DFT results

With ωB97M-V//ωB97X-D3(BJ), we obtain for gaseous Cr(C6H6) (name: (benzene)chromium) a spin-state splitting E_el(quintet) − E_el(septet) of 0.25 eV.